Calculated properties

- triclinic Ga2MgSe2Te2 (space group No. 1), neutral Mg-on-Ga antisite defect (site 1 of 2), 35-atom cell: DFT-r2SCAN avg. 1NN radial relaxation around the defect (+ outward, − inward) 0.140 Å, largest displacement magnitude among host-lattice atoms 0.225 Å
- rhombohedral VKS2O8 (space group No. 148), neutral O vacancy defect (4-fold site), 36-atom cell: DFT-PBEsol avg. 1NN radial relaxation around the defect (+ outward, − inward) -0.081 Å, largest displacement magnitude among host-lattice atoms 0.223 Å
- monoclinic Nb6Al2MgC3 (space group No. 8): DFT (LDA) mean density of states in a window of roughly ±0.4 eV centred on EF 0.396 states/eV per atom
- tetragonal MnCaAsH (space group No. 129): DFT (LDA) calculated bandgap 0.0 eV
- A15 AuTa3, Mn at the Au position, 1 in 8: DFT-PBEsol ΔE_sub -0.4 eV
- Ca3Pt2Au (space group Cmmm): MACE-MPA-0 (machine-learned potential) lowest ω_opt(Γ) (< 0 if imaginary) 29.48 cm^-1
- tetragonal CuAgPS4 (space group No. 82), neutral S-on-Ag antisite defect, 35-atom cell, from the pure elements: DFT-HSE06 (remark: doubtful: it includes the strain energy of another functional's geometry) defect formation enthalpy ΔHf 1.3 eV
- monoclinic KHO (space group No. 14), neutral Cu interstitial, 24-atom cell, from the pure elements: DFT-HSE06 defect formation enthalpy ΔHf 3.4 eV
- CaPb4S5 (space group Immm), neutral Pb vacancy (site 1 of 2), 30-atom cell: DFT-PBEsol calculated largest eigenvalue gap in the neighborhood of the Fermi level 0.953 eV, calculated highest occupied to lowest unoccupied eigenvalue gap 0.000 eV
- chalcopyrite CdSnP2 (space group I-42d): DFT (LDA) calculated largest eigenvalue gap in the neighborhood of the Fermi level 0.475 eV, calculated highest occupied to lowest unoccupied eigenvalue gap 0.475 eV [observed: band gap 1.17 eV (chalcopyrite, 298 K, direct)]
- tetragonal Zr4Si4Te2SeS (space group No. 107): DFT-r2SCAN B0 59 GPa
- tetragonal Cu2NiSi (space group No. 119), neutral Cu vacancy defect (site 2 of 2), 32-atom cell, from the pure elements: DFT-r2SCAN defect formation enthalpy ΔHf 0.6 eV
- hexagonal Mn6Ge2P (space group No. 189): DFT-r2SCAN unit-cell edge length a 6.392 Å, c 3.394 Å
- Al8AsP3Sb4 (space group C2): DFT-PBEsol direction-averaged hole mass mh (harmonic mean) 0.273 m0, enthalpy of mixing ΔH_mix from the I-42d end members Al2AsSb and Al2PSb 1.329 meV per atom
- monoclinic Zn5AuNi6 (space group No. 10), (001) face, 12.5 Å film: DFT-HSE06 (remark: doubtful: the cells may differ in a second way, such as a distortion that only some of them made, so their differences needn't come from the stated change) E_vac − EF 4.5 eV
- trigonal Al3AuPt2Zr3 (space group No. 157), neutral Au-on-Zr antisite defect, 54-atom cell, from the pure elements: PET-OMAD-S (machine-learned potential) defect formation enthalpy ΔHf 1.7 eV